Simulation summary

formula  symmetry  theory  avg. Bader vol. (Fe) [Å^3]  avg. Bader vol. (W) [Å^3]  avg. Bader vol. (P) [Å^3]  avg. Bader vol. (O) [Å^3]
FeW(PO4)2  P21/m  r2SCAN+U  10.3  11.6  2.8  14.6